DFT results

Task: estimate the r²SCAN result for CdHg2ZnTe4 (cadmium mercury zinc telluride) (I-4) (-0.8% biaxial strain parallel to (001)).
Answer: energy difference ΔE with respect to the unstrained lattice 0.659 meV per atom and mean biaxial stress (tension positive) -0.359 GPa

Task: estimate the r²SCAN result for MgSn2HgSe4 (Imma) (Imma order with 62% unlike pairs).
Answer: cell volume per atom 24.8 Å³/atom

Q: What does MACE-MPA-0 (machine-learned potential) give for CrRh2 intermetallic (I4/mmm)?
A: The cell volume per atom is 13.6 Å³/atom.

Q: What does LDA give for Pb3MgO (lead magnesium oxide) (Pm-3m) (remark: doubtful)?
A: The density of states N(E) averaged over approximately EF ± 0.2 eV is 0.391 states/eV per atom.

Q: What does r²SCAN give for Cu8Sn3 intermetallic (C2/m)?
A: The cell volume per atom is 14.4 Å³/atom.

Q: What does HSE06+D3 give for CBr3F3Si (C2/m)?
A: The calculated band gap is 6.04 eV.

Q: What does r²SCAN give for SbB7P6As2 (P3m1)?
A: The density of states N(E) averaged over approximately EF ± 0.4 eV is 0.060 states/eV per atom.

Q: What does Stillinger-Weber (force field) give for CdHg3Zn3Te7 (R3m) (+1.2% biaxial strain in the (0001) plane)?
A: The cell volume per atom is 31.7 Å³/atom.

Q: What does PET-OMAD-S (machine-learned potential) give for MgHg3S2Se2 (Fmm2)?
A: The VRH shear modulus G is 14.35 GPa, the Young's modulus (Voigt–Reuss–Hill average) is 39.46 GPa, the polycrystalline Poisson's ratio ν (Hill average) is 0.376, the polycrystalline longitudinal sound velocity is 3.276 km s⁻¹, the transverse elastic wave velocity in the polycrystal is 1.462 km s⁻¹ and the Debye temperature from elastic constants is 165.3 K.

Task: estimate the AM05 result for Pb3STeSe (C2/m) (-1.2% biaxial strain in the (100) plane).
Answer: calculated band gap 0.34 eV

Task: estimate the PET-OMat-S (machine-learned potential) result for TiScO3 (titanium scandium oxide) (Pm-3m).
Answer: incompressibility 192 GPa

Q: What does SevenNet-l3i5 (machine-learned potential) give for YSb2O4Cl (P4/mmm)?
A: The enthalpy of formation is -2.02 eV/atom.

Task: estimate the GLLB-SC result for SnGeSSe (Pm).
Answer: orientationally averaged effective hole mass (harmonic average) 0.876 m_e

Task: estimate the r²SCAN result for Hf4CoGa intermetallic (P4/mcc).
Answer: cell volume per atom 18.8 Å³/atom

Measurements on NiPtF6 (R-3) find a saturation moment per atom of 0.136 μB (LiSbF6 type, 4.2 K, magnetization vs 1/H).
Q: What does vdW-DF-C09 give for NiPtF6 (R-3)?
A: The net magnetization is 0.25 μ_B/atom.

Task: estimate the PET-OMAD-S+D3(BJ) (machine-learned potential) result for Sr3Ca3As4Sb2 (P-62m) (remark: without LO-TO splitting).
Answer: highest Γ-point phonon frequency 229 cm⁻¹

Q: What does GGA-PBEsol give for HfO2 (hafnium oxide) (Pbcn) (ε_[001] = +1.5%, uniaxial)?
A: The CBM effective mass is 0.96 m_e.

Q: What does SevenNet-0 (machine-learned potential) give for Mn3CoNi4 intermetallic (I4/mmm) (remark: doubtful: it relaxed to a cell whose proportions differ from the given one's by over 8%; without LO-TO splitting)?
A: The highest Γ-point phonon frequency is 246 cm⁻¹.

Task: estimate the PET-OMat-S (machine-learned potential) result for CoNi2Ge (P4/mmm).
Answer: cell volume per atom 11.3 Å³/atom

Q: What does SevenNet-l3i5 (machine-learned potential) give for BaCaMo2O8 (barium calcium molybdenum oxide) (I-4)?
A: The lowest zone-center optical phonon frequency (negative if imaginary) is 71.92 cm⁻¹.

Task: estimate the HSE06+D3 result for fcc Ar (Fm-3m) (remark: doubtful: two programs disagree under rVV10).
Answer: cell volume per atom 42.5 Å³/atom

Task: estimate the PET-OMat-S (machine-learned potential) result for zinc blende SiSn ((111)-plane biaxial strain: +1.5%, cell clamped out of plane).
Answer: energy difference ΔE with respect to the unstrained lattice 5.121 meV per atom and mean biaxial stress (tension positive) 1.851 GPa

Task: estimate the HSE result for LiScPdNi (F-43m) (on the lattice of MgScPdNi).
Answer: density of states N(E) averaged over approximately EF ± 0.2 eV 0.380 states/eV per atom and largest local magnetic moment (spin contribution) 0.001 μ_B

Q: What does B1WC give for Cs2MnF5 (cesium manganese fluoride) (P4/mmm) (remark: not the ground state; doubtful)?
A: The calculated band gap is 2.65 eV.